Calculated properties

| crystal | symmetry | system | measured | method | result |
|---|---|---|---|---|---|
| CdZr(BO₃)₂ | R-3 | gap: G0W0 | - | the Bethe-Salpeter equation (on r2SCAN's bands, from G0W0's gap) | calculated E_opt (lowest bright exciton, QP gap from G0W0) 5.94 eV |
| Ba₂Pd₃Ge₅ | Ibam | - | - | r²SCAN | volumetric mass density 7.47 g/cm3; energy relative to competing phases 26 meV per atom; cohesive energy per atom 4.20 eV/atom; density of states at the Fermi level 0.46 per eV per atom |
| CuCrF₆ | R-3 | - | - | r2SCANh | calculated minimum direct energy gap 1.54 eV; volumetric mass density 4.34 g/cm3 |
| Y₇Ir₂Se₂ | Imm2 | - | - | r2SCAN+rVV10, for the best-conducting or the mean polarisation | ħω_p of the lowest plasmon (most conductive polarisation or polarisation average) 14.90 eV |
| KNa₂CuO₂ | I4mm | - | - | DD-r2SCANH with spin-orbit coupling | calculated energy band gap 4.94 eV |
| KNbOBr₄ | C2 | - | - | r2SCAN+rVV10 | net spin moment 0.00 Bohr magnetons per atom |
| Ag₃O₂ | R-3m | - | - | r²SCAN | calculated energy band gap 0.00 eV |
| epsilon-titanium hydride | - | - | - | isotropic Eliashberg theory in PBEsol | isotropic Eliashberg Tc 0.0 K |
| RaPt₂ | Fd-3m | - | - | r2SCAN, from the optical spectrum | Drude plasma frequency 3.10 eV |
| potassium azide | P2/m | - | KN3 (I4/mcm): size of the birefringence = 0.14 (at 589 nm, approximate value) | r2SCAN, of the electrons alone, at long wavelengths | optical refractive index 1.546; birefringence magnitude 0.394 |
| tetragonal germanium phosphide | - | - | - | PBEsol | net spin moment 0.00 Bohr magnetons per atom |
| InAlTe3 | Cc | - | - | r²SCAN | high-frequency relative permittivity 8.02; min. optical phonon freq. (Γ point) 35 cm^-1; highest Γ-point phonon frequency including LO–TO splitting 344 cm^-1 |
| neodymium nitride | Fm-3m | temperature: 600, doping: 20 | - | a relaxation time of 10 fs in r2SCAN with spin-orbit coupling | maximum n-type power factor at 600 K (τ = 10 fs) 18.7 μW/(cm K²); peak thermoelectric power factor (PF) for holes at 600 K with a constant relaxation time of 10 fs 98.8 μW/(cm K²) |
| La2SiCl2 | R-3m | temperature: 300 | - | Boltzmann equation in r2SCAN+D4 | κl,avg (300 K, phonon BTE, r2SCAN) 5.46 W m-1 K-1 |
| LiPbLaCl₆ | P3 | - | - | r2SCAN+rVV10 | net spin moment 0.00 Bohr magnetons per atom |
| ScRh₂Al | Fm-3m | - | - | phonons alone in PBEsol, at 300 K | electronic mean free path ℓ at room temperature 55.0 nm |